{"formula": "Sc3Zn2Al", "sg": "Cmmm", "xc": "r²SCAN", "net spin moment [μB per atom]": 0.00}